Simulation summary

- clean Ir(111) surface, surface Ir atom (bonded to 9 Ir, and to C and Mo of the adsorbate; 0.2 Å above the adsorbate-free surface's top heavy atom) beside reacted Mo(CO)6 (split into C4MoO4 (on Ir) and 2 × CO (on Ir)), adsorbate coverage of 0.98 per nm²: PBEsol ΔSCF on r2SCAN+rVV10 geometries (remark: its lab check passed, but had no case like this; other products may be lower) core-level Ir 4f7/2 binding energy (from the Fermi level, calibrated to one measured line) 60.64 eV, core-level Ir 4f7/2 binding-energy shift (relative to the substrate's own line) -0.17 eV